With r2SCAN+rVV10, we obtain for InBi3S6 (space group P21/m) a gap slope with pressure of -34.9 meV/GPa, a calculated gap slope with log volume of 1.16 eV and a hydrostatic bulk modulus of 33.2 GPa.
With r2SCAN, we obtain for In3Cu2Ca (space group Cmcm) a width of hyperbolic range of 0.00 eV and a mean interband ε2 from 800 to 2500 nm of 39.